DFT results

Task: estimate the rev-vdW-DF2 result for an adlayer of hfac on Al/Cu-terminated θ-CuAl2(101) (1.88 nm² cell, hfac: hexafluoroacetylacetonate) (remark: the surface itself rearranges).
Answer: eΦ at an adsorbate coverage of 0.5 per nm² 4.76 eV, average net Bader charge on each adsorbate at 0.5 nm^-2 -2.64 e, eΦ at an adsorbate coverage of 2.1 per nm² 5.27 eV, average net Bader charge on each adsorbate at 2.1 nm^-2 -2.03 e and eΦ at an adsorbate coverage of 2.7 per nm² 5.43 eV

Task: estimate the r2SCAN+rVV10 result for the short-circuited Mo(110)/Pca2_1-ZrO2(001)/Mo(110) heterostructure (8 cation planes thick, bcc Mo strained to fit the film, abrupt single-domain model, polarization counted from cubic fluorite, with 1/2 O removed and 1/2 N added for each outermost cation at its top interface, polarized away from the top interface, planes counted from the interface that the polarization points away from) (remark: not checked against measurements).
Answer: electronic density of states D(EF) in cation layer 1 0.075 per eV per cation, electronic density of states D(EF) in cation layer 2 0.0044 per eV per cation, electronic density of states D(EF) in cation layer 3 0.00033 per eV per cation, electronic density of states D(EF) in cation layer 4 3.3e-05 per eV per cation, electronic density of states D(EF) in cation layer 5 5.7e-05 per eV per cation and electronic density of states D(EF) in cation layer 6 0.00065 per eV per cation